formula & space group & system & functional & result \\
\hline
NbTa2Ge6 (001) surface & C222, #21 & slab thickness = 20.4 Å & DFT-PBEsol & density of states within about 0.2 eV of the Fermi energy 0.574 states/eV per atom \\
vanadium dioxide (VO2) & - & (100) surface slab, approximately 11 Å thick, with S on the outermost O sites & DFT-PBEsol & density of states within about 0.2 eV of the Fermi energy 0.477 states/eV per atom; spin polarization around the Fermi energy 74.60 %; largest local magnetic moment (spin contribution) 1.264 μ_B \\